We ran rMS-RPBEl on SnRe2S5Te (P3m1, trigonal) and found that its calculated energy gap is 0.00 eV.

We ran mBEEF on In2B2PSb3 (R3m, rhombohedral) and found that its calculated energy gap is 0.00 eV.

We ran DD-r2SCANH on RbKZnTe (F-43m, cubic) and found that its calculated energy gap is 2.72 eV.

When Lu2ZnNi2 (Immm, orthorhombic) is calculated with HSE06, the calculated energy gap is 0.00 eV.

When Li2BaCrO4 (I-42m, tetragonal) (+−+− spin arrangement) is calculated with HSE06, the calculated energy gap is 3.62 eV.

When C44H34N2S6 (P-1, triclinic) is calculated with rVV10 (remark: doubtful: the gap is so narrow that the bands may be crossed or inverted), the calculated energy gap is 0.11 eV.

When iodide of Millon's base (Hg2NI) (at the lattice parameters of Hg2NBr) is calculated with DSH+SOC, the calculated energy gap is 2.10 eV.

When Lu6Zn4CdSi (Cmmm, orthorhombic) (at the lattice parameters of Sc6Zn4CdSi) is calculated with HSE06, the calculated energy gap is 0.00 eV.

We ran HSE06 on K2MnGeF6 (R-3, rhombohedral) (-2% isotropic strain within the (0001) plane) and found that its calculated energy gap is 4.20 eV.

When As2S2Se (R3m, rhombohedral) is calculated with HSE06+D3(BJ), the calculated energy gap is 1.03 eV. Experiment gives As2S2Se (amorphous) an optical gap of 2.1 eV.

We ran HSE06 on WPd6Au2 (C2/m, monoclinic) and found that its calculated energy gap is 0.00 eV.

When GeS2 (P4_2/nmc, tetragonal) (1 GPa) is calculated with r2SCAN50, the calculated energy gap is 5.07 eV. In the lab, GeS2 (amorphous) at ambient pressure shows an optical gap of 3.07 eV.

We ran evGW0@r2SCAN on LiTaRuSi (F-43m, cubic) and found that its calculated energy gap is 0.76 eV.

We ran optB86b-vdW on C4H16B5NO11 (P1, triclinic) (-0.75% isotropic strain within the (001) plane) and found that its calculated energy gap is 5.43 eV.

When Mo3GeSi5 (I4mm, tetragonal) is calculated with r²SCAN, the calculated energy gap is 0.00 eV.

We ran PBEsol on Ta3Os (Pm-3n, cubic) (+1.5% strain along the [110] axis, no transverse cell relaxation) and found that its calculated energy gap is 0.00 eV.